crystal & symmetry & case & theory & energy of formation [eV] \\
\hline
Mg2CoH5 & P4/nmm & neutral Mg-on-Co antisite, 32-atom cell, from the pure elements & r2SCAN & 4.13 \\